DFT results

When P63mc AlN containing 3.0×10²¹ cm⁻³ of C_Al substitutional defects (6.25% of Al sites) (periodic array of neutral dopants, at the undoped r2SCAN lattice, site symmetry m, no spin-orbit coupling) is calculated with DFT-r2SCAN (remark: not checked against measurements), the C character at the bottom of the conduction band is 5.8 % and the CBM spin splitting (minority − majority) is 0.118 eV.